| Formula | Space group | Method | Result |
|---|---|---|---|
| TlLaCdBr6 | P-31c | r2SCAN+rVV10 | number of 4d electrons per cadmium atom in filled states 10; centre of gravity of the occupied Cd 4d states with respect to the top of the valence band -7.46 eV; number of 4p electrons per bromine atom in filled states 5.5; centre of gravity of the occupied Br 4p states with respect to the top of the valence band -1.66 eV |
| La4NiIn12 | Im-3m | r²SCAN | number of 5s electrons per indium atom in filled states 1.1; band center ε_5s − E_F of occupied In states -5.35 eV; number of 5p electrons per indium atom in filled states 1.9; band center ε_5p − E_F of occupied In states -2.65 eV |
| ATO-type AlPO4 | - | r²SCAN | number of 3p electrons per aluminum atom in filled states 0.7; centre of gravity of the occupied Al 3p states with respect to the top of the valence band -4.29 eV; number of 3p electrons per phosphorus atom in filled states 1.1; centre of gravity of the occupied P 3p states with respect to the top of the valence band -5.09 eV; number of 2p electrons per oxygen atom in filled states 5.1; centre of gravity of the occupied O 2p states with respect to the top of the valence band -2.60 eV |
| ZrPdSi3 | P2/m | r²SCAN | number of 4d electrons per zirconium atom in filled states 3.2; band center ε_4d − E_F of occupied Zr states -2.62 eV; number of 4d electrons per palladium atom in filled states 9.2; band center ε_4d − E_F of occupied Pd states -5.17 eV; number of 3p electrons per silicon atom in filled states 2.8; band center ε_3p − E_F of occupied Si states -4.46 eV |
| CrV2S6 | P2/c | r2SCAN+rVV10 | number of 3d electrons per chromium atom in filled states 4.8; centre of gravity of the occupied Cr 3d states with respect to the top of the valence band -2.55 eV; number of 3d electrons per vanadium atom in filled states 3.7; centre of gravity of the occupied V 3d states with respect to the top of the valence band -3.08 eV; number of 3p electrons per sulfur atom in filled states 4.4; centre of gravity of the occupied S 3p states with respect to the top of the valence band -3.32 eV |
| Ba2CoSi2O7 | P-42_1m | r2SCAN+U | number of 2p electrons per oxygen atom in filled states 5.3; centre of gravity of the occupied O 2p states with respect to the top of the valence band -3.17 eV |
| CaVSb2O8 | Cmmm | r2SCAN+U | number of 3d electrons per vanadium atom in filled states 2.9; centre of gravity of the occupied V 3d states with respect to the top of the valence band -3.40 eV; number of 5s electrons per antimony atom in filled states 0.7; centre of gravity of the occupied Sb 5s states with respect to the top of the valence band -9.20 eV; number of 5p electrons per antimony atom in filled states 1.1; centre of gravity of the occupied Sb 5p states with respect to the top of the valence band -5.79 eV |
| AcGa(PO4)2 | P-3 | r²SCAN | number of 5f electrons per actinium atom in filled states 0.4; centre of gravity of the occupied Ac 5f states with respect to the top of the valence band -2.33 eV; number of 3p electrons per phosphorus atom in filled states 1.0; centre of gravity of the occupied P 3p states with respect to the top of the valence band -4.82 eV; number of 2p electrons per oxygen atom in filled states 4.9; centre of gravity of the occupied O 2p states with respect to the top of the valence band -2.50 eV |
| AuSn2Te | R3m | r2SCAN+rVV10 | number of 5s electrons per tellurium atom in filled states 1.8; band center ε_5s − E_F of occupied Te states -11.41 eV; number of 5p electrons per tellurium atom in filled states 4.1; band center ε_5p − E_F of occupied Te states -3.06 eV |
| CaSn2Ge | P4/mmm | r²SCAN | number of 4p electrons per germanium atom in filled states 2.8; band center ε_4p − E_F of occupied Ge states -2.70 eV |
| C16H12N2O5 | P-1 | r2SCAN+rVV10 | number of 2p electrons per nitrogen atom in filled states 2.7; centre of gravity of the occupied N 2p states with respect to the top of the valence band -7.15 eV |
| KNa2BaFeTi3Si4O18 | P1 | r2SCAN+U | number of 3d electrons per titanium atom in filled states 1.9; centre of gravity of the occupied Ti 3d states with respect to the top of the valence band -3.38 eV; number of 3p electrons per silicon atom in filled states 0.9; centre of gravity of the occupied Si 3p states with respect to the top of the valence band -4.76 eV; number of 2p electrons per oxygen atom in filled states 5.1; centre of gravity of the occupied O 2p states with respect to the top of the valence band -2.92 eV |
| NiSbS | P2_13 | r²SCAN | number of 3p electrons per sulfur atom in filled states 4.6; band center ε_3p − E_F of occupied S states -4.51 eV |
| C3H3O3F4 | C2/c | r2SCAN+rVV10 | number of 2p electrons per fluorine atom in filled states 5.3; centre of gravity of the occupied F 2p states with respect to the top of the valence band -4.74 eV |
| Hf6PtSb2 | P-62m | r²SCAN | number of 5d electrons per hafnium atom in filled states 3.1; band center ε_5d − E_F of occupied Hf states -2.14 eV; number of 5d electrons per platinum atom in filled states 8.7; band center ε_5d − E_F of occupied Pt states -4.69 eV; number of 5s electrons per antimony atom in filled states 1.4; band center ε_5s − E_F of occupied Sb states -10.65 eV |
| Cs5BiF2 | Cmcm | r2SCAN+rVV10 | number of 2p electrons per fluorine atom in filled states 5.9; centre of gravity of the occupied F 2p states with respect to the top of the valence band -5.01 eV |